Computed values

MgNiIn [F-43m], (211) surface, no spin
functional: r2SCAN
surface energy: 1.13 J m⁻²

GaBe2AgTe4 [I-42m]
functional: HSE06+D3
computed direct gap Eg^dir: 2.63 eV
computed Eg^SOC: 1.38 eV
crystal density: 5.86 g/cc
E_compound − E_competing phases: 42 meV atom⁻¹

Ru2CoSi3 [P212121]
functional: r2SCAN
compression modulus: 221 GPa

WNb5Li6OF35 [P1]
functional: optB86b-vdW
crystal density: 3.87 g/cc
E_compound − E_competing phases: 31 meV atom⁻¹

PdBa2H4(11-1) [P21/c]
functional: r²SCAN+rVV10
surface energy: 0.68 J m⁻²

L10 CdPt
functional: r2SCAN
ΔEf: -0.40 eV atom⁻¹

Na2Zn2O3 [P43212]
functional: r2SCAN
crystal density: 4.21 g/cc
E_compound − E_competing phases: -16 meV atom⁻¹
atomisation energy per atom: 3.53 eV atom⁻¹

TiSe2S [P21/m]
functional: r2SCAN
net spin moment: 0.00 μB/atom

SiTe4O4F20 [I-4]
functional: r²SCAN+rVV10
average volume per atom: 15.7 Å³/atom

Mg2SrAs2 [P-3m1]
functional: r²SCAN+rVV10
compression modulus: 53 GPa

AgTlO2 [R-3m]
functional: HSE06
computed E_gap: 0.26 eV

NbO(AsO4) [P4/n]
functional: r2SCAN
average volume per atom: 12.6 Å³/atom